Computed values

Q: What does r2SCAN+rVV10 give for Fd3̄m LaPt₂(110) on Pnma CaZrO₃(100)?
A: The shortest film–substrate distance is 2.43 Å and the interface dipole potential step ΔV is 0.708 eV.

Q: What does r2SCAN+rVV10 give for Fm3̄m Ag(111) on F4̄3m CdS(111)A, lattice match 3?
A: The shortest film–substrate distance is 2.76 Å and the interface dipole potential step ΔV is 0.239 eV.

Q: What does HSE06 with spin–orbit coupling give for CdSe/Zn0.375Cd0.5625Mg0.0625Se on Zn0.125Cd0.875Se(001)?
A: The CBM of Zn₀.₃₇₅Cd₀.₅₆₂₅Mg₀.₀₆₂₅Se relative to CdSe is 0.270 eV, the VBM of CdSe relative to Zn₀.₃₇₅Cd₀.₅₆₂₅Mg₀.₀₆₂₅Se is 0.00219 eV, the calculated bandgap of CdSe is 1.37 eV and the calculated bandgap of Zn₀.₃₇₅Cd₀.₅₆₂₅Mg₀.₀₆₂₅Se is 1.65 eV.

Task: estimate the r2SCAN+rVV10 result for Cmcm Pd3Te2(010) on Fm-3m CaO(100).
Answer: shortest film–substrate distance 2.22 Å and interface dipole potential step ΔV 1.79 eV

Q: What does r2SCAN+rVV10 give for F4̄3m InSb(110) on Pnma Ca₃SiO(001)?
A: The interfacial work of separation is 1.24 J m⁻², the shortest film–substrate distance is 2.75 Å and the interface dipole potential step ΔV is 2.17 eV.

Q: What does r2SCAN+rVV10 give for P6/mmm YSi₂(101̄0) on P6₃/mmc C(0001)?
A: The interfacial work of separation is 0.323 J m⁻², the shortest film–substrate distance is 3.44 Å and the contact potential is 0.213 eV.

Q: What does r2SCAN+rVV10 give for C2/m CuAl(001) on R3̄m NaInS₂(101̄4)?
A: The shortest film–substrate distance is 2.28 Å and the interface dipole potential step ΔV is 0.824 eV.

Task: estimate the r2SCAN with HSE06 band edges result for NiGe in contact with SiGe(001).
Answer: n-type Schottky barrier 0.703 eV and p-type Schottky barrier 0.331 eV

Experiment gives Pt on Ta2O5 a Schottky barrier for electrons of 0.7 eV (film, in Pt/Ta2O5/HfO2-x/Ti memristor stack).
Q: What does r2SCAN+rVV10 with HSE06 band edges give for the Ta₂O₅(100)/Pt(111) interface?
A: The n-type Schottky barrier is 1.30 eV.

Task: estimate the r2SCAN+rVV10 with HSE06 band edges result for Fm-3m Tl2PtCl6(111) on Fd-3m Ge(111).
Answer: VBM of Tl₂PtCl₆ relative to Ge -1.60 eV and CBM of Tl₂PtCl₆ relative to Ge 0.291 eV

Q: What does HSE06 with spin–orbit coupling give for the In₀.₇₅Al₀.₂₅P₀.₉₃₇₅Sb₀.₀₆₂₅/CdₓMg₁₋ₓS (x = 0.375) heterojunction, strained to In₀.₇₅Al₀.₂₅P₀.₉₃₇₅Sb₀.₀₆₂₅ (110) (remark: this method failed a lab check: barrier for electrons)?
A: The CBM of Cd₀.₃₇₅Mg₀.₆₂₅S relative to In₀.₇₅Al₀.₂₅P₀.₉₃₇₅Sb₀.₀₆₂₅ is 0.00683 eV.

Q: What does r2SCAN+rVV10 give for Cmcm InI(001) on Ia3̄ La₂O₃(110)?
A: The interfacial work of separation is 0.751 J m⁻², the shortest film–substrate distance is 2.14 Å and the interface dipole potential step ΔV is 2.25 eV.

Q: What does r2SCAN+rVV10 with HSE06 band edges give for P6₃/mmc Al₅C₃N(0001) on a F4̄3m InP(110) substrate?
A: The VBM of Al₅C₃N relative to InP is 0.0139 eV and the CBM of Al₅C₃N relative to InP is 0.933 eV.

Task: estimate the r2SCAN+rVV10 with HSE06 band edges result for Pnma GeSe(100) on a Pm3̄m Ca₃PN(100) substrate.
Answer: VBM of GeSe relative to Ca₃PN -0.403 eV and CBM of GeSe relative to Ca₃PN -0.690 eV

Q: What does r2SCAN+rVV10 with HSE06 band edges give for Pm3̄m SrMnO₃(111) on a P6₃22 BaAl₂O₄(0001) substrate?
A: The VBM of SrMnO₃ relative to BaAl₂O₄ is 0.699 eV and the CBM of SrMnO₃ relative to BaAl₂O₄ is -2.98 eV.

Q: What does r2SCAN+rVV10 give for Imma Ca₃GeO(001) on Fm3̄m Na₂S(110)?
A: The interfacial work of separation is 0.731 J m⁻², the shortest film–substrate distance is 2.80 Å and the interface dipole potential step ΔV is 0.0735 eV.

Q: What does r2SCAN+rVV10 with HSE06 band edges give for R3̄m Tl₂O(0001) on a P6₃22 BaAl₂O₄(0001) substrate?
A: The VBM of Tl₂O relative to BaAl₂O₄ is 2.14 eV and the CBM of Tl₂O relative to BaAl₂O₄ is -2.53 eV.

Task: estimate the r2SCAN+rVV10 with HSE06 band edges result for P4₂/nmc ZrO₂(001) on a Fm3̄m BaSe(100) substrate.
Answer: VBM of ZrO₂ relative to BaSe -3.24 eV and CBM of ZrO₂ relative to BaSe -0.213 eV

Q: What does r2SCAN give for cubic VFeSb?
A: The highest magnetic moment on any atom is 1.81 μB, the magnetization is 0.00 T and the spin polarization ratio at the Fermi energy (absolute value) is 97 %.

Task: estimate the r2SCAN+rVV10 result for R3̄m SrCN₂(011̄2) on I4̄2d CuGaS₂(101).
Answer: interfacial work of separation 0.664 J m⁻², shortest film–substrate distance 1.97 Å and interface dipole potential step ΔV -1.04 eV

Q: What does r2SCAN+rVV10 with HSE06 band edges give for P63/mmc WS2(0001) on R-3m RbSmSe2(0001) (remark: 4f levels left out)?
A: The VBM of WS₂ relative to RbSmSe₂ is -1.09 eV and the CBM of WS₂ relative to RbSmSe₂ is -2.10 eV.

Q: What does r2SCAN+rVV10 give for Fm3̄m Au(111) on P4₂/nmc HfO₂(001) (remark: this method failed a lab check: work of separation)?
A: The interfacial work of separation is 0.679 J m⁻².

Q: What does r2SCAN+rVV10 with HSE06 band edges give for I4/mmm In(110) on I41/amd TiO2(112) (remark: this method failed a lab check: a barrier's change between two metals on one substrate)?
A: The n-type Schottky barrier is 0.199 eV and the p-type Schottky barrier is 3.39 eV.

Q: What does r2SCAN+rVV10 give for P-31m InSiTe3(0001) on Fm-3m SrF2(111)?
A: The interfacial work of separation is 0.275 J m⁻², the shortest film–substrate distance is 3.53 Å and the interface dipole potential step ΔV is -0.187 eV.

Q: What does r2SCAN+rVV10 with HSE06 band edges give for R3̄m Sr₃V₂O₈(011̄2) on a Fm3̄m Mg₂Si(110) substrate?
A: The VBM of Sr₃V₂O₈ relative to Mg₂Si is -4.57 eV and the CBM of Sr₃V₂O₈ relative to Mg₂Si is 0.129 eV.

Task: estimate the r2SCAN+rVV10 with HSE06 band edges result for Im3̄m Mo(110) on a R3̄m Bi₂Se₃(0001) substrate (remark: this method failed a lab check: a barrier's change between two metals on one substrate).
Answer: p-type Schottky barrier 0.841 eV

Q: What does r2SCAN give for Sr on an amorphous Al₂O₃ substrate (remark: a learned potential made the glass; this method failed a lab check: effective work function on HfO₂)?
A: The WF_eff is 3.34 eV.

Task: estimate the r2SCAN+rVV10 result for Fm-3m Ag(100) on Pm-3m BaNbO3(100).
Answer: interfacial work of separation 1.29 J m⁻², shortest film–substrate distance 2.52 Å and contact potential 1.83 eV

Task: estimate the r2SCAN+rVV10 result for Fm3̄m Mg₂Si(110) on Fd3̄m Si(110), lattice match 3.
Answer: interfacial work of separation 2.01 J m⁻², shortest film–substrate distance 2.40 Å and interface dipole potential step ΔV -1.16 eV

In experiments on Al on Al2O3 (α), the work of adhesion is 0.9 J/m² (single crystal, liquid metal, approximate value).
Q: What does r2SCAN+rVV10 give for the corundum-type Al₂O₃(011̄2)/Al(111) interface (remark: this method failed a lab check: a work of adhesion's change between two substrates)?
A: The interfacial work of separation is 1.24 J m⁻², the work of adhesion Wad (at most 2γ_metal) is 1.24 J m⁻² and the Young–Dupré contact angle is 78.2 °.

Q: What does r2SCAN+rVV10 give for I4̄2d ZnGeP₂(110) on Pa3̄ MgSe₂(100)?
A: The interfacial work of separation is 0.657 J m⁻², the shortest film–substrate distance is 2.24 Å and the interface dipole potential step ΔV is 0.280 eV.

Task: estimate the HSE06 with spin–orbit coupling result for the Ge/Si₁₋ₓGeₓ (x = 0.3125) heterojunction, strained to Si₀.₀₃Ge₀.₉₇ (001).
Answer: CBM of Si₀.₆₈₇₅Ge₀.₃₁₂₅ relative to Ge -0.512 eV, VBM of Ge relative to Si₀.₆₈₇₅Ge₀.₃₁₂₅ 0.385 eV, calculated bandgap of Ge 0.715 eV and calculated bandgap of Si₀.₆₈₇₅Ge₀.₃₁₂₅ 0.587 eV